We ran HSE on TaNbO5 [Cm] and found that its modulus of rigidity (Hill average) is 26.11 GPa, its E_VRH is 69.67 GPa, its ΔE_mix vs. C2/m Ta2O5 and C2/m Nb2O5 is 1.983 meV per atom, its Hill-averaged Poisson ratio is 0.334, its longitudinal sound speed in the polycrystalline material is 4.719 km s⁻¹ and its polycrystalline transverse sound velocity is 2.355 km s⁻¹. When Au6PdMg2 [C2/m] is calculated with EAM (force field), the modulus of rigidity (Hill average) is 24.73 GPa, the E_VRH is 69.22 GPa, the Hill-averaged Poisson ratio is 0.400, the longitudinal sound speed in the polycrystalline material is 3.236 km s⁻¹, the polycrystalline transverse sound velocity is 1.323 km s⁻¹ and the Debye temperature (elastic) is 171.9 K. We ran SevenNet-l3i5 (machine-learned potential) on Al3Zn6Sr3SiGe2 [C2] and found that its modulus of rigidity (Hill average) is 19.92 GPa, its E_VRH is 53.22 GPa, its highest Gamma-point phonon wavenumber of the calculated cell is 276.4 cm⁻¹, its ΔE_mix vs. Imm2 SrZn2AlSi and Imm2 SrZn2AlGe is -1.873 meV per atom, its Hill-averaged Poisson ratio is 0.336 and its longitudinal sound speed in the polycrystalline material is 4.049 km s⁻¹. We ran PET-OMat-S (machine-learned potential) on ordered SnCd0.75Hg0.25S2 [P-3m1] and found that its modulus of rigidity (Hill average) is 8.39 GPa, its E_VRH is 21.76 GPa, its C11 is 70.09 GPa, its C12 is 21.58 GPa, its C13 is 3.37 GPa and its C33 is 14.33 GPa. We ran BLYP on PdRbCsH4 [P-4n2] and found that its modulus of rigidity (Hill average) is 4.69 GPa, its E_VRH is 12.36 GPa, its highest Gamma-point phonon wavenumber of the calculated cell is 1773 cm⁻¹, its ΔE_mix vs. P42/mnm Cs2PdH4 and P42/mnm Rb2PdH4 is 5.615 meV per atom, its Hill-averaged Poisson ratio is 0.318 and its longitudinal sound speed in the polycrystalline material is 2.375 km s⁻¹. We ran GGA-PBEsol on Cs6AgAuO2 [P-6m2] and found that its modulus of rigidity (Hill average) is 3.57 GPa, its E_VRH is 9.51 GPa, its highest Gamma-point phonon wavenumber of the calculated cell is 321.2 cm⁻¹, its ΔE_mix vs. P63/mmc Cs3AuO and P63/mmc Cs3AgO is 1.212 meV per atom and its Hill-averaged Poisson ratio is 0.331. When InCs2Cl5 [I4mm] is calculated with r²SCAN, the modulus of rigidity (Hill average) is 4.85 GPa, the E_VRH is 12.71 GPa, the C11 is 15.89 GPa, the C12 is 7.38 GPa, the C13 is 9.52 GPa and the C33 is 16.42 GPa. We ran HSE on TiCsTe2 [C2/c] and found that its modulus of rigidity (Hill average) is 5.48 GPa, its E_VRH is 14.09 GPa, its largest atomic spin magnetic moment is 1.000 μ_B, its Hill-averaged Poisson ratio is 0.284, its longitudinal sound speed in the polycrystalline material is 2.087 km s⁻¹ and its polycrystalline transverse sound velocity is 1.146 km s⁻¹. When ordered Ga0.125Al0.875P0.875As0.125 [Cm] is calculated with PET-OMAD-S (machine-learned potential), the modulus of rigidity (Hill average) is 42.15 GPa, the E_VRH is 107.6 GPa, the Hill-averaged Poisson ratio is 0.276 and the hardness (Vickers, empirical estimate) is 6.365 GPa. When RbKMn2Cl6 [Cmmm] is calculated with r²SCAN, the modulus of rigidity (Hill average) is 16.86 GPa, the E_VRH is 43.75 GPa, the largest atomic spin magnetic moment is 4.556 μ_B, the ΔE_mix vs. P4/mbm KMnCl3 and P4/mbm RbMnCl3 is 3.021 meV per atom, the Hill-averaged Poisson ratio is 0.297 and the longitudinal sound speed in the polycrystalline material is 4.463 km s⁻¹. When Ag3Pd2Pt [P-3m1] is calculated with EAM (force field), the modulus of rigidity (Hill average) is 44.33 GPa, the E_VRH is 121.3 GPa, the C11 is 227.6 GPa, the C12 is 124.0 GPa, the C13 is 109.5 GPa and the C33 is 232.5 GPa. We ran PET-MAD-S 1.6 (machine-learned potential) on WRb2ClI3Br2 [Cm] and found that its modulus of rigidity (Hill average) is 6.62 GPa, its E_VRH is 16.77 GPa, its highest Gamma-point phonon wavenumber of the calculated cell is 305.9 cm⁻¹, its Hill-averaged Poisson ratio is 0.266, its longitudinal sound speed in the polycrystalline material is 2.084 km s⁻¹ and its polycrystalline transverse sound velocity is 1.178 km s⁻¹. We ran EAM (force field) on PdAu7 [Fm-3m] and found that its modulus of rigidity (Hill average) is 30.50 GPa, its E_VRH is 86.37 GPa, its C11 is 192.4 GPa, its C12 is 159.9 GPa, its C44 is 46.44 GPa and its Hill-averaged Poisson ratio is 0.416. We ran PET-OMAD-S (machine-learned potential) on Al4B2As3Sb3 [Cm] and found that its modulus of rigidity (Hill average) is 38.11 GPa, its E_VRH is 96.75 GPa, its Hill-averaged Poisson ratio is 0.269 and its hardness (Vickers, empirical estimate) is 5.755 GPa. When Ti3ScAsP [Amm2] is calculated with PET-OMAD-S (machine-learned potential), the modulus of rigidity (Hill average) is 64.98 GPa, the E_VRH is 166.1 GPa, the highest Gamma-point phonon wavenumber of the calculated cell is 364.1 cm⁻¹, the ΔE_mix vs. I4mm ScTi3As2 and I4mm ScTi3P2 is 9.225 meV per atom, the Hill-averaged Poisson ratio is 0.278 and the longitudinal sound speed in the polycrystalline material is 6.394 km s⁻¹. When ScRbO2 [I-42d] is calculated with SevenNet-0 (machine-learned potential), the modulus of rigidity (Hill average) is 19.15 GPa, the E_VRH is 50.33 GPa, the C11 is 83.50 GPa, the C12 is 24.51 GPa, the C13 is 37.29 GPa and the C33 is 48.74 GPa. When Sn8Ge4PbSi3 [Pm] is calculated with PET-OMat-S (machine-learned potential), the modulus of rigidity (Hill average) is 24.20 GPa, the E_VRH is 61.19 GPa, the highest Gamma-point phonon wavenumber of the calculated cell is 364.8 cm⁻¹, the ΔE_mix vs. R-3m Sn2GeSi and R-3m Sn2GePb is -6.844 meV per atom, the Hill-averaged Poisson ratio is 0.264 and the longitudinal sound speed in the polycrystalline material is 3.800 km s⁻¹. We ran MACE-MPA-0 (machine-learned potential) on Sr4CuNi3Ge2Si2 [Fmm2] and found that its modulus of rigidity (Hill average) is 18.58 GPa, its E_VRH is 45.65 GPa, its highest Gamma-point phonon wavenumber of the calculated cell is 294.3 cm⁻¹, its Hill-averaged Poisson ratio is 0.229, its longitudinal sound speed in the polycrystalline material is 3.362 km s⁻¹ and its polycrystalline transverse sound velocity is 1.994 km s⁻¹. We ran GGA-PBEsol on NaAg2Cl3 [I4/mmm] and found that its modulus of rigidity (Hill average) is 11.52 GPa, its E_VRH is 31.90 GPa, its C11 is 58.33 GPa, its C12 is 43.25 GPa, its C13 is 34.42 GPa and its C33 is 74.33 GPa. When IrCoLa [Imma] is calculated with MACE-MPA-0 (machine-learned potential), the modulus of rigidity (Hill average) is 27.78 GPa, the E_VRH is 77.83 GPa, the highest Gamma-point phonon wavenumber of the calculated cell is 188.8 cm⁻¹, the ΔE_mix vs. Fd-3m LaIr2 and Fd-3m LaCo2 is -29.55 meV per atom, the Hill-averaged Poisson ratio is 0.401 and the longitudinal sound speed in the polycrystalline material is 3.743 km s⁻¹. We ran HSE on ordered ZnSi0.5Ge0.5P2 [I-4] and found that its modulus of rigidity (Hill average) is 55.58 GPa, its E_VRH is 137.6 GPa, its ΔE_mix vs. I-42d ZnSiP2 and I-42d ZnGeP2 is 0.284 meV per atom, its Hill-averaged Poisson ratio is 0.238, its longitudinal sound speed in the polycrystalline material is 6.550 km s⁻¹ and its polycrystalline transverse sound velocity is 3.843 km s⁻¹. When ordered LiBa0.5Ca0.5P [C2/m] is calculated with GGA-PBEsol, the modulus of rigidity (Hill average) is 35.49 GPa, the E_VRH is 85.49 GPa, the Hill-averaged Poisson ratio is 0.204, the longitudinal sound speed in the polycrystalline material is 5.393 km s⁻¹, the polycrystalline transverse sound velocity is 3.288 km s⁻¹ and the Debye temperature (elastic) is 389.7 K. When MnFe2CoNi6 [P21/m] is calculated with PET-OMat-S (machine-learned potential), the modulus of rigidity (Hill average) is 85.11 GPa, the E_VRH is 219.7 GPa, the highest Gamma-point phonon wavenumber of the calculated cell is 286.2 cm⁻¹, the ΔE_mix vs. P21/m MnFe3Ni6 and P21/m MnCo3Ni6 is -13.07 meV per atom, the Hill-averaged Poisson ratio is 0.291 and the longitudinal sound speed in the polycrystalline material is 5.806 km s⁻¹. When In3ScY2Se6 [C2/m] is calculated with GGA-PBEsol, the modulus of rigidity (Hill average) is 26.08 GPa, the E_VRH is 65.34 GPa, the Hill-averaged Poisson ratio is 0.253, the longitudinal sound speed in the polycrystalline material is 3.784 km s⁻¹ and the polycrystalline transverse sound velocity is 2.176 km s⁻¹.